First-principles data

| Compound | Space group | Theory | Remark | Energy of mixing from LaPtPd4 and LaPtNi4 in the Cmmm structure [meV/atom] |
|---|---|---|---|---|
| LaPtNi3Pd | Imma | PBEsol | doubtful: the cell and its end members may not have kept one structure | 14.63 |